Simulation summary

| Formula | Symmetry | System | Functional | Electronic density of states near the Fermi level (within about 0.4 eV) [states/eV per atom] |
|---|---|---|---|---|
| hexagonal W₃GaC₂ | P6₃/mmc | at 8 GPa | DFT (PBEsol) | 0.585 |